Calculated properties

- Ga4Al2N3AsP2 [R3]: MS1 (remark: doubtful: it includes the strain energy of another functional's geometry) excess enthalpy over a mechanical mixture of R3 Ga4Al2N3P3 and R3 Ga4Al2N3As3 2.368 meV atom⁻¹